Calculated properties

[DFT-HSE06] oxygen vacancy (V_O) in the vicinity of the β-Ga2O3(-201)/amorphous SiO2 interface, interface 2, depth 0.4 Å into a-SiO2, CN(Ga) = 2, CN(Si) = 1 (remark: one site in one model; this method missed its lab check): Fermi-level position of the +2/+1 charge-state crossover above the β-Ga2O3 VBM = 3.47 eV, transition level below conduction band of β-Ga2O3 (+2/+1) = 0.72 eV, ε(+2/+1) − E_VBM, a-SiO2 = 3.85 eV, CTL (+2/+1) depth below the a-SiO2 CBM = 3.63 eV, Fermi-level position of the +1/0 charge-state crossover above the β-Ga2O3 VBM = 3.64 eV, transition level below conduction band of β-Ga2O3 (+1/0) = 0.55 eV
[HISS] C on O's site near the interface of amorphous Al2O3 on β-Ga2O3(-201), 0.8 Å from interface 1 on the β-Ga2O3 side (remark: one site in one model; a metastable level in HSE06; the defect moves or rebonds away from this site; includes a wider rearrangement of the stack; the same calculation in HSE06 missed its lab check): Fermi-level position of the +6/+5 charge-state crossover above the β-Ga2O3 VBM = 4.11 eV